Simulation summary

Crystal; System; Theory; Remark; Result
interstitial O in amorphous In-Ga-Zn oxide (In:Ga:Zn = 5:1:6); at a site where it rests at charge 0 as a peroxide ion, with O bonded to Ga at 1.88 Å, Zn at 1.98 Å, and O bonded to Zn at 1.98 Å, Zn at 2.01 Å, Fermi level at the conduction band minimum, against ½O2; DD-PBE0; "a learned potential made the glass; not checked against measurements, and a related check on crystals missed; a single hole may be bound too weakly; one site in one model; includes a lasting rearrangement of the glass"; defect formation energy E^f[X^q] for q = -1 0.10 eV
CH3C(O)CHCHCHCH on Rh(111); -; rev-vdW-DF2; this method missed its lab check; energy of formation from CH4(g), H2O(g) and H2(g) 4.80 eV
NH adsorbate on Ru/Si-terminated RuSi(110) in the CsCl structure; -; optB88-vdW//rev-vdW-DF2; the same calculation in rev-vdW-DF2 missed its lab check; formation energy relative to NH3(g) and H2(g) -0.13 eV
CH2C(O)O on Ir(211); -; optB88-vdW//rev-vdW-DF2; the same calculation in rev-vdW-DF2 missed its lab check; energy of formation from CH4(g), H2O(g) and H2(g) 1.63 eV
interstitial O2 in amorphous In-Zn-O (In:Zn = 2:1); relative to O2 in the gas phase, Fermi level at the CBM, averaged over positions next to voids; HSE06 (relaxed in HSE06); "a learned potential made the glass; not checked against measurements, and a related check on crystals missed; without dispersion"; "defect formation energy E^f[X^q] for q = 0 1.34 eV; defect formation energy E^f[X^q] for q = -1 0.69 eV; defect formation energy E^f[X^q] for q = -2 0.40 eV"
interstitial H2O (molecular or as 2 OH) in a-In-Ga-Zn-O with In:Ga:Zn = 4:2:3; mean over sites beside voids, Fermi level at the conduction band minimum, against water vapour; HSE06 (relaxed in HSE06); "a learned potential made the glass; not checked against measurements, and a related check on crystals missed; without dispersion"; "formation energy (charge 0, as two hydroxyls) -0.87 eV; formation energy (charge 0, as a whole molecule) -0.30 eV"
F on O's site in amorphous In-Ga oxide (In:Ga = 1:5); at an O site originally bonded to Ga at 1.91 Å, Ga at 2.06 Å, Ga at 2.07 Å, In at 2.33 Å, Fermi level at the conduction band minimum, against ½F2 and ½O2; DD-PBE0; "a learned potential made the glass; not checked against measurements; one site in one model"; "defect formation energy E^f[X^q] for q = +1 -0.16 eV; defect formation energy E^f[X^q] for q = -1 0.25 eV"
adsorbed Hf(HI)NI on Hf/N-terminated HfN(100); -; rev-vdW-DF2; "this method missed its lab check; the program warned about an electronic state"; formation energy relative to Hf(s), HI(g), NH3(g) and H2(g) -3.25 eV
interstitial N2 molecule in InGaZnO4 (amorphous, low density, 5.53 g/cm³); EF = E_CBM, with respect to N2(g), site bordering a void, geometry at charge 0: N2 molecule, both N atoms without metal bonds; HISS; "a learned potential made the glass; not checked against measurements; without dispersion; one site in one model"; defect formation energy E^f[X^q] for q = 0 0.64 eV
cyclo[CH(SiCl2)CHCHCHCH] adsorbed on Si-terminated PtSi(011) (axes b < a < c); -; r²SCAN+rVV10//rev-vdW-DF2; the same calculation in rev-vdW-DF2 missed its lab check; reaction energy of formation from gaseous HCl, SiH4, CH4 and H2 2.19 eV
atomic Rh adsorbed on Si-terminated MnP-type RhSi(011) (axes b < a < c); -; optB88-vdW//rev-vdW-DF2; the same calculation in rev-vdW-DF2 missed its lab check; formation energy relative to Rh(s) 0.65 eV
c-C(CH2CH3)(O)CHCHCHCH/Ru(10-15); -; RPBE//rev-vdW-DF2; the same calculation in rev-vdW-DF2 missed its lab check; energy of formation from CH4(g), H2O(g) and H2(g) 7.94 eV